Simulation summary

monoclinic Zn2Cd2Se3Te (space group Pm, no. 6) by Stillinger-Weber (force field) => lowest ω_opt(Γ) (< 0 if imaginary) 67.14 cm-1
tetragonal Lu2ScInO (space group P4/mmm, no. 123), same cell size and shape as Y2ScInO by MACE-MPA-0 (machine-learned potential) => lowest ω_opt(Γ) (< 0 if imaginary) 74.50 cm-1